Calculated properties

Q: What does r2SCAN give for tetragonal Y2CoZn (space group P4/mmm, No. 123)?
A: The net magnetic moment μ is 0.17 μB/atom.

Task: estimate the HSE03 result for orthorhombic Ca2MgO3 (001) (space group Immm, No. 71) (9.8 Å slab).
Answer: theoretical bandgap 2.90 eV

Q: What does v2-sregTM give for Pt substituting for Au (14-fold site) in CaAu6Si2 (space group P4/mmm) (1 in 24)?
A: The D(E) averaged from about 0.4 eV below to about 0.4 eV above E_F is 0.280 states/eV per atom.

Q: What does r2SCAN give for Mn2PAs (space group Pmn21)?
A: The net magnetic moment μ is 0.92 μB/atom.

Task: estimate the WC result for tetragonal NbAu4 (101) (space group I4/m, No. 87) (10.5 Å slab).
Answer: D(E) averaged from about 0.2 eV below to about 0.2 eV above E_F 0.662 states/eV per atom

Q: What does TM give for monoclinic Pb4SeTe3 (space group Pm, No. 6)?
A: The theoretical widest band gap in the vicinity of the Fermi level is 0.324 eV and the theoretical energy gap between occupied and unoccupied states is 0.324 eV.

Q: What does HISS give for an atomically thin sheet of monoclinic Ti2Sn3S4Se6 (space group Cm, No. 8) (1 ML) (remark: doubtful)?
A: The E_vac − E_CBM is 5.30 eV.

Q: What does r2SCAN give for hexagonal MgIr2 (space group P63/mmc, No. 194)?
A: The D(E) averaged from about 0.4 eV below to about 0.4 eV above E_F is 0.693 states/eV per atom.

Task: estimate the HSE06 result for hexagonal ScZn2 (10-10) (space group P63/mmc, No. 194) (9.0 Å slab).
Answer: workfunction 3.41 eV

Q: What does PBE0@PBE give for orthorhombic Al3PAs2 (010) (space group Imm2, No. 44) (11.9 Å slab)?
A: The theoretical bandgap is 2.42 eV.

Task: estimate the r2SCAN result for a neutral As vacancy in HfTiAsP (space group P63mc) (32-atom cell).
Answer: average displacement of first-nearest-neighbor atoms away from the defect site 0.074 angstrom and maximum change in position of a host atom 0.141 angstrom

Q: What does HSEsol give for Pb substituting for Sn in PdAgSn4 (space group P4/mmm) (1 in 16) (remark: doubtful)?
A: The D(E) averaged from about 0.4 eV below to about 0.4 eV above E_F is 0.411 states/eV per atom.